{"compound": "monoclinic Ca2RhF8 (100) surface", "space_group": "C2/m", "system": "9.0 Å thick film", "method": "DFT (LDA)", "density of states within about 0.2 eV of the Fermi energy [states/eV per atom]": 0.490, "spin polarization around the Fermi energy [%]": -98.20}
{"compound": "monoclinic Zr4Se2Te3S3", "space_group": "Cm", "method": "rVV10", "formation energy [eV per atom]": -1.27}
{"compound": "monoclinic SnZrNb2S8", "space_group": "P2/m", "method": "HSE06+D3(BJ)", "density of states within about 0.4 eV of the Fermi energy [states/eV per atom]": 0.340}
{"compound": "orthorhombic CaMgSb2 (100) surface", "space_group": "Pmmn", "system": "4.4 Å thick film", "method": "vdW-DF-cx", "E_vac − E_VBM [eV]": 4.12}
{"compound": "hexagonal BaGa4O7", "space_group": "P63/m", "method": "DFT-PBEsol", "formation energy [eV per atom]": -2.16}
{"compound": "BaV2CoO8", "space_group": "P-3", "system": "(10-10) surface, 13.4 Å film", "method": "r2SCAN+rVV10", "remark": "doubtful", "E_vac − E_VBM [eV]": 6.93}
{"compound": "orthorhombic Hg3SSeTe", "space_group": "Imm2", "system": "As substitutional on S, 1 of 5 replaced", "method": "vdW-DF-C09", "remark": "doubtful", "total magnetic moment per cell [μB]": 0.472, "largest local magnetic moment (spin contribution) [μB]": 0.121}
{"compound": "trigonal Cd3ZnS2Te2", "space_group": "P3m1", "method": "r2SCAN+SOC", "remark": "doubtful: it includes the strain energy of another functional's geometry", "formation energy [eV per atom]": -0.66}
{"compound": "orthorhombic W2Ru2CoPdSi6", "space_group": "Fmm2", "method": "RPA@r2SCAN", "formation energy [eV per atom]": -0.10}
{"compound": "monoclinic MgCdZn2Te4", "space_group": "Pm", "system": "neutral Zn monovacancy (site 1 of 2), 32 atoms per supercell, pure elements as reference", "method": "DFT (LDA)", "remark": "doubtful: it includes the strain energy of another functional's geometry", "E_f [eV]": 2.51}
{"compound": "LaCu10In", "space_group": "Pmmm", "system": "neutral Cu vacancy (site 3 of 5), 24-atom cell, from the pure elements", "method": "r2SCAN+SOC", "E_f [eV]": 0.76}
{"compound": "tetragonal Mg5Sc3 (100) surface", "space_group": "I4/mmm", "system": "5.0 Å thick film", "method": "DFT-PBEsol", "E_vac − EF [eV]": 3.48}
{"compound": "rhombohedral Zr3VSe8", "space_group": "R-3m", "method": "HSE06+D3(BJ)", "remark": "doubtful: the run may have ended in a false, metastable or unconverged electronic or spin state", "density of states within about 0.4 eV of the Fermi energy [states/eV per atom]": 0.271, "spin polarization around the Fermi energy [%]": 38.29, "largest local magnetic moment (spin contribution) [μB]": 1.835}
{"compound": "AlIn4P2Sb3", "space_group": "Cm", "method": "PET-OMat-S (machine-learned potential)", "G_VRH [GPa]": 24.25, "Hill Young's modulus EH [GPa]": 61.92, "ω_max(Γ) of the simulation cell [cm^-1]": 324.1, "energy of mixing ΔE_mix (reference states: In5P2Sb3 and Al5P2Sb3, both in space group Imm2) [meV per atom]": 12.38, "Poisson's ratio (Hill)": 0.277, "empirically predicted hardness HV [GPa]": 3.662}
{"compound": "ScCu4In3O8", "space_group": "P2/m", "system": "neutral In vacancy (site 2 of 3), 32-atom cell, from the pure elements", "method": "GAM", "remark": "doubtful: it includes the strain energy of another functional's geometry", "E_f [eV]": 6.21}
{"compound": "SrZnSb2", "space_group": "I4/mmm", "system": "(100) surface, 10.9 Å film", "method": "DFT-PBEsol", "surface energy σ [J/m^2]": 0.70}